DFT results

Within MACE-MPA-0 (machine-learned potential), Ag3Cu3Sn2 (Pm) is found to have a formation energy of 0.04 eV per atom.